We ran transition-state theory with Eckart tunneling on ωB97M-V//ωB97X-D3(BJ) on the gas-phase formation of Ga(SiHCl2)F2 and HF from GaF3 and SiH2Cl2 by silylation (remark: not checked against measurements) and found that its log10 of the high-pressure-limit rate constant (cm³ molecule⁻¹ s⁻¹) at 100 °C is -32.9, its log10 of the high-pressure-limit rate constant (cm³ molecule⁻¹ s⁻¹) at 200 °C is -29.0, its log10 of the high-pressure-limit rate constant (cm³ molecule⁻¹ s⁻¹) at 300 °C is -26.4 and its log10 of the high-pressure-limit rate constant (cm³ molecule⁻¹ s⁻¹) at 400 °C is -24.5.